Calculated properties

At the LAK on r2SCAN geometries level, an O atom (bonded to 2 In and 2 Zn; 3.31 Å from the defect) at an O vacancy holding two H (charge +2; as one H on metal and a hydroxyl; the missing O was bonded to 1 In, 1 Ga and 1 Zn; nearest metals Ga at 1.8 Å, In at 2.4 Å, Zn at 2.5 Å, Zn at 3.0 Å and Ga at 3.6 Å) in InGaZnO4 (amorphous) (remark: such values missed their lab check; a learned potential made the glass) shows a ¹⁷O NMR quadrupolar coupling parameter C_Q of 2.18 MHz.